Calculated properties

Ba4Pt2Sn (I-42d); r2SCAN meta-GGA; volume 36 A^3/atom
Mn2Ir2Al (P4/mmm, #123); r2SCAN meta-GGA; volume 14 A^3/atom
Ta2MoB2 (P4/mbm, #127); r2SCAN meta-GGA; volume 12 A^3/atom
YBeSi (I41md, #109); r2SCAN meta-GGA; volume 18 A^3/atom
C15 YFe2 (Fd-3m, #227); DFT (PBE); volume 16 A^3/atom
InSiS3 (Fdd2), no spin; r2SCAN meta-GGA; volume 21 A^3/atom
K3Au5Si2 (P-3m1, #164); r2SCAN meta-GGA; volume 26 A^3/atom
Li2SbO4 (Imma, #74); DFT (PBE); volume 11 A^3/atom